First-principles data

1. Fe3GeTe2 (P63/mmc): r2SCAN+rVV10 total ms (with SOC) 7.03 μB per formula unit
2. potassium strontium plutonium oxide (K3SrPu2O9) (Cm): r2SCAN+U total ms (with SOC) 0.92 μB per formula unit